crystal & case & method & remark & d(Si–H) between the attacked atom and the attacking atom from the molecule [Å] \\
\hline
organosilicate glass (SiCOH) with two methyl groups to three Si (modelled as Si27C18O45H54) & reaction Si-CH3 + H2 → Si-H + CH4 of one molecule with one Si-CH3 bond, at one 1.83 Å bond picked as typical, with the attacked Si bonded to 3 O and 1 C, and the leaving C to 3 H and 1 Si at angles of 109°, 111° and 112° to the bond, in the product & r2SCAN+rVV10 & the glass is a bond-switching model & 1.47 \\
hydrogenated a-Si containing 10 atomic percent hydrogen (represented by H12Si108) & reaction Si-H + H2 → Si-H + H2 of one molecule with one Si-H bond, at one 1.5 Å bond picked as typical, with the attacked Si bonded to H at 1.50, Si at 2.33, Si at 2.35 and Si at 2.48 Å, and the leaving H to 1 Si, in the product & r2SCAN+rVV10 & a learned potential made the glass & 1.50 \\
hydrogenated amorphous silicon nitride (SiN:H) with 20% H (modelled as Si44N62H26) & reaction Si-H + H2 → Si-H + H2 of one molecule with one Si-H bond, at one 1.48 Å bond picked for a low transition state, with the attacked Si bonded to 1 H and 3 N, and the leaving H to 1 Si, in the product & r2SCAN+rVV10 & the glass is a bond-switching model & 1.48 \\